Formula	Space group	Functional	Remark	Magnetic moment [Bohr magnetons per atom]
La2Th2O7	Fd-3m	r²SCAN+rVV10	-	0.0
Mn2GaB2	Cmmm	DFT-r2SCAN	-	0.0
CdZnP4	C2221	r²SCAN+rVV10	-	0.0
1T-hafnium disulfide	No. 164	r²SCAN+D4	-	0.0
Pd13Be11Al2	Cmmm	DFT-r2SCAN	-	0.0
LaBe3N3	Pm-3n	DFT-r2SCAN	-	0.0
hexagonal α-aluminum sulfide	-	HSEsol	-	0.0
Sm2CdPdO6	No. 14	DFT-r2SCAN	4f moments left out	0.0
LaNiO2	P4/mmm	DFT-r2SCAN	-	0.0
LiCd3InS5	No. 6	HSE06+D3	-	0.0
Al3BO6	No. 62	DFT-HSE06	-	0.0
W2N (ditungsten nitride)	No. 194	DFT-r2SCAN	-	0.0
anatase-type zirconia	-	r²SCAN0	-	0.0
GeSiS3	No. 1	r²SCAN+rVV10	-	0.0
Li9WN5	I-4	DFT-r2SCAN	-	0.0
Ni3PdSe2	No. 51	DFT-r2SCAN	the magnetic order is undecided	0.0
W2ReRh3	No. 10	DFT-r2SCAN	-	0.0
ThPdSiO	P4/nmm	DFT-PBEsol	-	0.0
Cd4Al6O13	No. 217	DFT-r2SCAN	-	0.0
Li4Ni5O12	No. 15	r²SCAN+U	-	0.0
Sn5(PO4)6	No. 146	DFT-r2SCAN	-	0.0
ordered Na0.5Li0.5ScHf2S6	No. 12	r²SCANh	-	0.0
Sc5ZrN4	No. 164	r²SCAN+rVV10	-	0.0
K11Pt4(HSO3)4(SO3)4Br2Cl7	No. 1	DFT-r2SCAN	-	0.0